Formula; System; Method; Remark; Initial-state O 1s core-level shift (CLS) from the mean O binding energy in the defect-free film [eV]; Initial-state O 1s core-level binding energy shift relative to the same atom in the defect-free structure [eV]
Ga2O3 in the amorphous state; "O atom (bonded to 3 Ga; 2.90 Å from the defect) at an O vacancy with one H 2.9 Å away (charge -1; as H on metal; the missing O was bonded to 3 Ga; the metals nearest to the vacant site are Ga at 1.3 Å, Ga at 1.6 Å, Ga at 2.6 Å, Ga at 3.5 Å and Ga at 3.5 Å)"; r2SCAN; "not checked against measurements; a learned potential made the glass; metals trap two of the electrons; without the cell's charged background, about 0.2 eV higher per unit of positive charge; with the core hole its sign may differ"; 0.09; -0.28
non-crystalline Ga-Zn oxide of metal composition Ga:Zn = 1:2; "O atom (bonded to 1 Ga and 2 Zn; 3.92 Å from the defect) at an O vacancy (charge 0; the missing O was bonded to 1 Ga and 3 Zn; nearest metals Zn at 1.6 Å, Zn at 1.7 Å, Ga at 1.8 Å, Zn at 2.3 Å and Zn at 3.5 Å)"; r2SCAN; "not checked against measurements; a learned potential made the glass; with the core hole its sign may differ"; -0.82; -0.02